Calculated properties

compound & symmetry & experiment & method & remark & E_f [eV/atom] \\
\hline
CaMgAg & I4mm & - & PET-OMat-S (machine-learned potential) & - & -0.22 \\
Cu2S3 & Fdd2 & - & PET-OMat-S (machine-learned potential) & - & -0.03 \\
NbVP & P-62m & - & vdW-DF & doubtful: it includes the strain energy of another functional's geometry & -0.72 \\
Ge5C3 & Cm & - & GGA-PBEsol & - & 0.60 \\
Mn3Ge & P6_3/mmc & - & r²SCAN-L & - & -0.07 \\
RbCd4P2As & R-3m & - & MACE-MPA-0 (machine-learned potential) & - & -0.22 \\
CsZnSbBrCl5 & P1 & - & GGA-PBEsol & - & -1.24 \\
Ta4Ni5Ir3 & C2/m & - & MACE-MPA-0 (machine-learned potential) & - & -0.36 \\
VGa & Cmcm & - & r²SCAN+rVV10 & - & -0.19 \\
AlVO4 & F-43m & - & r²SCAN & - & -2.86 \\
TiTe2S & P2_1/m & - & LDA & doubtful: it includes the strain energy of another functional's geometry & -0.74 \\
LiNO2 & Imm2 & LiNO2 (phase not stated): formation enthalpy = -0.9649 eV/atom (298 K) & AM05 & - & -1.11 \\
RhSn2 & I4/mcm & - & optB88-vdW & doubtful: it includes the strain energy of another functional's geometry & -0.35 \\
RbBa2TaO5 & Immm & - & mBEEF & - & -2.92 \\
Ca2Cd2ZnTe5 & R3m & - & r²SCAN & - & -0.94 \\
MoW3Ir2Cu2 & C222 & - & r²SCAN+SOC & - & 0.13 \\
ordered HgS0.5Se0.5 & I-42d & - & vdW-DF2 & - & -0.23 \\
ordered GaP0.2Sb0.8 & Imm2 & - & MS-PBEl & doubtful: it includes the strain energy of another functional's geometry & -0.16 \\
KRbH2F4 & I422 & - & vdW-DF2 & - & -2.49 \\
Rb2CaThO4 & P2/m & - & GGA-PBEsol & - & -2.67 \\
As4O5 & P2_1/m & - & MS0 & doubtful: it includes the strain energy of another functional's geometry & -1.14 \\
CaC2N2SeS & P-1 & - & HSE & - & -0.36 \\
KVBr4Cl2 & I-4m2 & - & SCAN & doubtful: it includes the strain energy of another functional's geometry & -1.29 \\
NaLi2AgI4 & I-42m & - & WC & - & -1.23 \\